yttrium bismuth antimonide (Y$_8$Bi$_3$Sb$_3$) (C2); r2SCAN+rVV10; electrons per atom (filled shells, Y 4d) 2.1; band centre from the Fermi level (filled shells, Y 4d) -2.39 eV; electrons per atom (filled shells, Bi 6s) 1.6; band centre from the Fermi level (filled shells, Bi 6s) -11.54 eV; electrons per atom (filled shells, Bi 6p) 3.8; band centre from the Fermi level (filled shells, Bi 6p) -3.05 eV
sodium thallium indium bromide (Na$_3$TlIn$_2$Br$_6$) (C2/m); r2SCAN+rVV10; electron density of states mass 1.2 m_e; effective density of conduction states at 300 K 3.4e+19 per cm³; distance to the next conduction band 0.11 eV; hole mass 0.92 m_e; hole density of states mass 1.4 m_e; effective density of valence states at 300 K 4.2e+19 per cm³